Within HSE, N replacing O near the interface between an Al2O3 overlayer and GaN(0001) (1.1 Å into the amorphous Al2O3 from interface 1, the Ga face, (0001), of GaN against Al2O3, at a site bonded to 2 Al + 1 Ga) (remark: one site in one model; its depth differs with its charge) is found to have a net spin magnetic moment in charge state +2 of 1 μB, a closest-neighbor bond length of the N atom, to O, charge state +2 of 1.381 angstrom, a partial charge of the nitrogen atom from intrinsic atomic orbitals, charge state +2 of -0.29 e and a max. Hirshfeld spin per atom (N, q = +2) of 0.68 μB.